Calculated properties

ordered In₀.₂Ga₀.₈P₀.₆As₀.₄ (#160) by HSE06 → minimum optical phonon frequency ω_min at the Γ point (imaginary modes negative) 46.07 cm⁻¹